Calculated properties

According to ωB97M-V/SMD//B3LYP-D4, cleavage of the Si(OH)F-Si back bond (the Si-Si bond) by aqueous HF and H₃O⁺ on an edge of a ten-atom Si cluster capped with H, representing a Si(100) face (extra explicit H2O: 3, etchant: 1 mol/L, preassociated, mechanism: associative) (remark: this method missed its lab check; in ωB97M-V/SMD it lies below a neighboring minimum, so is no barrier from that side) has a TS3 Gibbs energy vs. free reactants (2 H transfers, 25 °C) of 69.7 kJ mol⁻¹.

At the ωB97M-V/SMD//B3LYP-D4 level, H₃PO₄ attack on a Ge(OH)F₂-OSiH₃ cluster representing oxidized SiGe with Ge–O bond rupture in aqueous medium (with 3 extra explicit water molecules and 1 M etchant, via an associative route) (remark: this method missed its lab check; in ωB97M-V/SMD it lies below a neighboring minimum, so is no barrier from that side) shows a Gibbs free energy change at 25 °C from the isolated reactants to the third transition state (transfer of hydrogen) of -13.3 kJ mol⁻¹ and a Gibbs free energy change at 25 °C from the separated reactants to transition state 4 (H-transfer step) of -0.5 kJ mol⁻¹.

At the ωB97M-V/C-PCM//B3LYP-D4 level, the aqueous cleavage of the Si-O bond of Si(OH)F2-OH by HF with H3PO4 (3 further explicit waters, etchant at 1 mol/L, its parts already together, associative path) (remark: this method missed its lab check; a structure keeps a stray imaginary mode) shows a Gibbs free energy change from the isolated reactants to transition state 3 (silicon–oxygen bond scission) at 25 °C of 28.3 kJ mol⁻¹.

According to ωB97M-V/C-PCM//B3LYP-D4, rupture of the Ti–O linkage of Ti(OH)₃-OTi(OH)₃ (a molecular model of TiO₂) in water on attack by HO₂⁻ (whose O–O linkage stays intact) (plus 3 explicit H2O, etchant conc. 1 M, route beginning with attachment of the incoming group to the metal) (remark: this method missed its lab check; in ωB97M-V/SMD it lies below a neighboring minimum, so is no barrier from that side; includes the metal's uptake of water; the metal may hold too few waters; forms with a further bridge, which can be much lower, were left out) has a Gibbs free energy change at 25 °C from the isolated reactants to the third transition state (transfer of hydrogen) of -56.2 kJ mol⁻¹.

At the LC-ωPBE-D3(BJ)/SMD//B3LYP-D4 level, the aqueous oxidation of the Ge-Si bond of Ge(OH)3-SiH3 (a cluster model of SiGe) by peracetic acid with HF (3 further explicit waters, etchant at 1 mol/L, its parts already together, multistep oxidation) (remark: this method missed its lab check; in ωB97M-V/SMD it lies below a neighboring minimum, so is no barrier from that side) shows a Gibbs free energy change at 25 °C from the isolated reactants to the third transition state (transfer of hydrogen) of 45.2 kJ mol⁻¹ and a ΔG_TS6 relative to the separated reactants, H-transfer step, 25 °C of 13.0 kJ mol⁻¹.

According to PBE0-D3(BJ)/SMD//B3LYP-D4, Si–O bond cleavage in SiH₂(GeH₃)-OH (a cluster model of SiGe) by HF in aqueous solution (with 3 extra explicit water molecules and 1 M etchant, via an associative route) (remark: this method missed its lab check; no saddle was found, so a constrained structure stands in for it) has a Gibbs free energy change from the isolated reactants to transition state 3 (silicon–oxygen bond scission) at 25 °C of 21.8 kJ mol⁻¹.